the reaction ZrF4(g) + 2 Si2H6(g) → ZrSi2(s) + 2 SiF2(g) + 6 H2(g)
functional: r2SCAN+rVV10//rev-vdW-DF2
remark: this method missed its lab check, putting depositions too far uphill
ΔE_elec of reaction: 2.22 eV
reaction free energy at 200 °C with each gas at 1 bar: -0.68 eV
reaction free energy at 300 °C with each gas at 1 bar: -1.22 eV
reaction free energy at 400 °C with each gas at 1 bar: -1.76 eV